Calculated properties

With r2SCAN + SOC, we obtain for PbGaTaO5 (#15) an energy separation of the spin-split valence bands of 0.00 meV, a k-linear spin-splitting coefficient of the valence band of 0.00 eV Å, a spin splitting Δ_CB of 0.00 meV and a coefficient α of the linear-in-k spin splitting in the conduction band of 0.00 eV Å.
Experimentally, CuAlS2 (chalcopyrite, I-42d) has a bulk modulus of 94 GPa. With r2SCAN, we obtain for CuAlS2 (#115) a band gap pressure coefficient of 62.4 meV/GPa, a calculated change in band gap per unit volumetric strain of -5.59 eV, a calculated derivative of the smallest direct gap with respect to ln V of -5.59 eV and an incompressibility K of 89.6 GPa.
Calculations on LaCo4Ge2 (#136) with r2SCAN yield an unscreened plasma frequency of 3.08 eV, a square root of the mean-square Fermi velocity of 2.96 ×10⁵ m/s, a resistivity–mean free path product (ρλ) of 19.0 ×10⁻¹⁶ Ω m², a lowest free-carrier plasma energy of 2.73 eV, an ω_p,max of 3.69 eV and a best-axis ρλ of 12.3 ×10⁻¹⁶ Ω m².
Calculations on CaIn2Bi (#123) with r2SCAN+rVV10 yield a heat of formation of -0.5 eV per atom.
With r2SCAN, we obtain for Ba3Al2Sn2 (Immm) a mean Bader effective charge Q_B of Ba of 1.20 e, a mean Bader effective charge Q_B of Al of 0.09 e and a mean Bader effective charge Q_B of Sn of -1.89 e.
With r2SCAN+rVV10, we obtain for K2CeBiS4 (#10) a heat of formation of -1.6 eV per atom.
Calculations on La2Pd2Si (#71) with r2SCAN yield an elastic stiffness C11 of 147 GPa, an elastic stiffness C12 of 61.7 GPa, an elastic stiffness C13 of 79.8 GPa, an elastic stiffness C22 of 143 GPa, an elastic stiffness C23 of 67.4 GPa and an elastic stiffness C33 of 128 GPa.
With r2SCAN, we obtain for IrPd2Al8 (#12) a ρλ product along the least favorable axis of 26.3 ×10⁻¹⁶ Ω m².
Calculations on Hf2CoAs2 (#194) with r2SCAN yield a L* (CIELAB colour) of 78, a CIELAB a* of 3, a b* value of 3 and a chroma C* of 4.
Calculations on MgGaAlS4 (#82) with r2SCAN yield a V_zz at the S nucleus of 8.42 ×10²¹ V/m², a η_Q(S) of 0.97, an absolute value of eQV_zz/h at the sulfur nucleus of 14.1 MHz and a highest S NQR frequency of 8.09 MHz.
With r2SCAN, we obtain for ScMgCu4Al2 (#123) a heat of formation of -0.3 eV per atom.
Calculations on LaMg2AuIn (#107) with r2SCAN yield a spectral width of the indefinite-permittivity range of 0.00 eV and a mean imaginary part of the interband dielectric function from 800 to 2500 nm of 34.
With r2SCAN, we obtain for Li2CePaSe4 (#10) a net magnetic moment μ of 0.4 μB per atom.
Calculations on Tl4Ce3YS8 (R-3m) with r2SCAN+rVV10 shifted to the HSE06 gap yield a calculated onset–gap separation (E_onset − E_gap) of 0.14 eV, a photon energy at which the direct absorption coefficient reaches 10 μm⁻¹ of 4.77 eV, a linear absorption coefficient (direct transitions, 589 nm) of 0.00 per μm and an ideal solar cell efficiency η (thickness L = 0.5 μm, direct absorption) of 10.1 %.
With r2SCAN+rVV10, we obtain for MgZnSn2As4 (#82) a band gap pressure coefficient of 78.0 meV/GPa, a calculated change in band gap per unit volumetric strain of -4.65 eV, a calculated derivative of the smallest direct gap with respect to ln V of -4.65 eV and an incompressibility K of 59.6 GPa.
Calculations on K3GaS3 (#14) with r2SCAN+rVV10 yield a V_zz at the Ga nucleus of 5.58 ×10²¹ V/m², a η_Q(Ga) of 0.66, an absolute value of eQV_zz/h at the gallium nucleus of 23.1 MHz and a highest Ga NQR frequency of 12.3 MHz.